Calculated properties

crystal; space group; case; functional; theoretical band gap [eV]
AgAl2O3Cl; #8; -; PBEsol; 1.7
LaLuCu2O2Te2; #99; -; HSE06; 1.9
SbO2F; #9; -; HSE06+D3(BJ); 3.5
Ti3Al5; #123; on the lattice of Ti3Pd5; HSE06; 0.0